Simulation summary

| Compound | Symmetry | Theory | Result |
|---|---|---|---|
| monoclinic Ca8InSn2 | C2/m, No. 12 | DFT (r2SCAN) | Sn 5p PDOS per atom integrated over occupied states 4.4; barycentre of the filled part of the Sn 5p band referenced to the Fermi energy -2.09 eV |
| tetragonal Rh4Zn2GaGe | P4/mmm, No. 123 | DFT (r2SCAN) | Ga 4p PDOS per atom integrated over occupied states 2.4; barycentre of the filled part of the Ga 4p band referenced to the Fermi energy -4.37 eV; Ge 4s PDOS per atom integrated over occupied states 1.4; barycentre of the filled part of the Ge 4s band referenced to the Fermi energy -10.18 eV; Ge 4p PDOS per atom integrated over occupied states 2.9; barycentre of the filled part of the Ge 4p band referenced to the Fermi energy -4.96 eV |